Simulation summary

| compound | space group | method | lowest zone-center optical phonon frequency (negative if imaginary) [cm⁻¹] |
|---|---|---|---|
| tin nitride | I4̄3d | GGA-PBEsol | 72.35 |